Simulation summary

compound, symmetry, system, method, remark, defect pairing energy (negative when pairing is favourable) [eV]
Li7ZnSi4, R-3m, far pair, LDA, doubtful: it includes the strain energy of another functional's geometry, 0.093
BiSi15, P1, far pair, r2SCAN, -, 0.065
Th3YP7Cl, Pm, intermediate pair, SevenNet-0 (machine-learned potential), -, -0.130
Si9C8N, R3m, dopants on mutually distant sites, PBE, doubtful: it includes the strain energy of another functional's geometry, 0.003
Sb4PTe5, -, "isolated sheet, dopants on mutually distant sites", SevenNet-0+D3(BJ) (machine-learned potential), -, -0.057
Y4Sc2In2SN7, Cm, close pair, AM05, doubtful: it includes the strain energy of another functional's geometry, -0.550
Ge3Sc6Sb6As2Te19, P31m, dopants on mutually distant sites, PET-OMat-S (machine-learned potential), doubtful: it includes the strain energy of another functional's geometry, -0.292
Mo4S2AsTe5, Cm, middle pair, PET-OMat-S (machine-learned potential), doubtful: it includes the strain energy of another functional's geometry, 0.101